Calculated properties

clean Si(001)-(2×1) surface, band of the rock of SiH3 bonded to Si (the lower in wavenumber of 2 such; one mode per cell) at the reacting site after the step Si2H6(g) → Si2H5* + H* (at the two atoms of one dimer (bare Si and bare C)), 2.4 nm² surface cell
functional: r²SCAN+rVV10
remark: the product may have lower forms
ν̃_harm: 476 cm-1

α-cristobalite SiO₂(101) surface with 4.9 single silanol groups per nm², band of the antisymmetric C-H stretch of CH3 bonded to N (the higher in wavenumber of 2 such; 2 modes per cell) at the reacting site after the step O-H* + SiMe2(NMe2)2 → O-SiMe2(NMe2)* + HNMe2, 1.6 nm² surface cell
functional: rev-vdW-DF2
remark: such values missed their lab check in r2SCAN+rVV10; the product may have lower forms
harmonic freq. (intensity-weighted avg.): 3029 cm-1